Computed values

With r2SCAN, we obtain for an amorphous Ho2O3/monolayer MoS2 stack (remark: a learned potential made the glass; this method failed its lab check) a ρ (insulator) of 8.359 g/cc and an insulator's high-frequency relative permittivity ε∞ of 3.783.
Calculations on the YAlO3(100) (Pnma)/HfO2(110) (Pca21) heterojunction with r2SCAN+rVV10 with HSE06 band edges yield a valence band offset ΔEv (positive if lower in HfO2) of -0.44 eV and a conduction band offset ΔEc (positive if lower in HfO2) of 0.87 eV.
With r2SCAN+rVV10, we obtain for F-43m CdTe(110) on P42/nmc ZrO2(100) a work of separation per unit area of 0.47 J/m², a shortest film–substrate distance of 2.26 angstrom and an interface dipole of 0.97 eV.
With r2SCAN+rVV10 with HSE06 band edges, we obtain for 1L-HfS2/1L-MoS2 a conduction band offset ΔEc (positive if lower in MoS2) of -0.696 eV.
With r2SCAN+rVV10, we obtain for Gd2BiO2(001) (I4/mmm) grown on KNdS2(10-14) (R-3m) (remark: this method failed a lab check: work of separation) a work of separation per unit area of 0.90 J/m².
Calculations on an amorphous Si0.7P0.3O2.15/GaN stack with r2SCAN with hybrid band edges (remark: a learned potential made the glass; this method failed a lab check: barrier for electrons) yield a conduction band offset ΔEc (positive if lower in GaN) of 4.385 eV.
Calculations on Ta3N5(001) (Cmcm) grown on ScAlN2(100) (Pmc21) [wurtzite (11-20)] with r2SCAN+rVV10 yield a work of separation per unit area of 2.47 J/m², a shortest film–substrate distance of 1.93 angstrom and an interface dipole of 0.76 eV.
With r2SCAN+rVV10, we obtain for a Rh(111) contact to monolayer h-BN an unrelaxed work of adhesion of 0.497 J/m², an out-of-plane spacing between the 2D layer and the electrode of 3.221 angstrom, a WF of the contact of 5.252 eV and a change in E_vac after adding the 2D layer of -0.996 eV.
With r2SCAN+rVV10 with HSE06 band edges, we obtain for Fm-3m GdSb(100) on Fd-3m Ag2MoO4(110) (remark: this method failed a lab check: a barrier's change between two metals on one substrate; 4f levels left out) a Schottky barrier height for electrons of 1.81 eV and a Schottky barrier height for holes of 1.69 eV.
With r2SCAN+rVV10 with HSE06 band edges, we obtain for the La2Hf2O7(110) (Fd-3m)/TiO2(100) (P42/mnm) heterojunction a valence band offset ΔEv (positive if lower in TiO2) of -0.08 eV and a conduction band offset ΔEc (positive if lower in TiO2) of 2.45 eV.
Calculations on the amorphous HfO2–crystalline Ti3HfN4 interface with r2SCAN with HSE06 band edges (remark: a learned potential made the glass; doubtful) yield a Schottky barrier height for holes of 4.525 eV.
With r2SCAN, we obtain for YPt2/In2AsP(110) a γ_int of 0.19 J/m².